First-principles data

Task: estimate the DFT (r2SCAN) result for rhombohedral Mn2RhN (R-3m).
Answer: largest spin magnetic moment in an atom-centered sphere 3.22 μ_B

Q: What does r2SCAN+U give for Ba2LaMoO6 (C2/m)?
A: The largest spin magnetic moment in an atom-centered sphere is 0.52 μ_B.

Q: What does r2SCAN+U give for monoclinic K4Fe4(PO4)5 (Cc)?
A: The largest spin magnetic moment in an atom-centered sphere is 3.95 μ_B, the average spin splitting within 1 eV below the valence band maximum is 0.002 eV and the average spin splitting in the lowest 1 eV of unoccupied states is 0.003 eV.

Task: estimate the r2SCAN+rVV10 result for monoclinic Nb2TeS3 (Pm).
Answer: largest spin magnetic moment in an atom-centered sphere 0.44 μ_B